Computed values

| Crystal | Space group | Case | Theory | Result |
|---|---|---|---|---|
| GaAlNP | P3m1, no. 156 | uniaxial [0001] strain of +3% | DFT-PBE | strain energy 9.239 meV atom⁻¹; uniaxial stress (+ tensile, − compressive) 6.241 GPa |
| CdZnTe2 (cadmium zinc telluride) | P-4m2, no. 115 | uniaxial strain ∥ [001]: +1.6%, transverse dimensions constant | Stillinger-Weber (force field) | strain energy 1.637 meV atom⁻¹; uniaxial stress (+ tensile, − compressive) 1.052 GPa |
| CoNi3Si8 (cobalt nickel silicide) | Cmmm, no. 65 | (001)-plane biaxial strain: +0.5% | MACE-MPA-0 (machine-learned potential) | strain energy 0.539 meV atom⁻¹; average in-plane normal stress (+ tensile, − compressive) 1.284 GPa |
| CoNiSi4 (cobalt nickel silicide) | R-3m, no. 166 | (0001)-plane biaxial strain: +2% | GFN1-xTB (tight binding) | strain energy 7.086 meV atom⁻¹; average in-plane normal stress (+ tensile, − compressive) 3.803 GPa |
| 8H-SiC | P63mc | +2% biaxial strain in the (0001) plane | PET-MAD-S 1.6 (machine-learned potential) | strain energy 13.66 meV atom⁻¹; average in-plane normal stress (+ tensile, − compressive) 10.22 GPa |
| CaH2O2 | P-3m1, no. 164 | (0001)-plane biaxial strain: +3% | r2SCAN+D4 | strain energy 7.153 meV atom⁻¹; average in-plane normal stress (+ tensile, − compressive) 3.927 GPa |
| Bi6Te5Se | P3m1 | +2% uniaxial strain along [1-100] | GFN1-xTB (tight binding) | strain energy 1.266 meV atom⁻¹; uniaxial stress (+ tensile, − compressive) 0.684 GPa |
| Cd4HgSe5 (cadmium mercury selenide) | I-4m2, no. 119 | (100)-plane biaxial strain: +1% | DFT-r2SCAN | strain energy 1.195 meV atom⁻¹; average in-plane normal stress (+ tensile, − compressive) 0.763 GPa |